Calculated properties

Compound & Space group & Case & Method & Calculated bandgap [eV] & experiment \\
\hline
Nb$_{3}$Mo$_{2}$WRu$_{3}$Ni$_{3}$ & P-1 & - & HSE & 0.00 & - \\
ordered W$_{0.5}$Mo$_{0.5}$ & P4$_{2}$/mmc & - & SCAN+rVV10 & 0.00 & - \\
aluminum orthoniobate (AlNbO$_{4}$) & I4$_{1}$md & strained +0.75% in shear between [001] and [100] & GGA-PBEsol & 2.10 & - \\
ZnAg$_{3}$ & Pmmm & - & HISS & 0.00 & - \\
aluminium nitride (AlN) & - & - & HSE & 5.60 & band gap = 6.2 eV (2H, direct) \\
MgCd$_{2}$Sc$_{6}$In$_{3}$ & C2/m & - & GGA-PBEsol & 0.00 & - \\
SrCa$_{2}$As$_{2}$ & P-3m1 & - & HSE & 2.20 & - \\
CsLaIn2I6 & R3 & +1.6% biaxial strain in the (0001) plane & LDA & 2.01 & - \\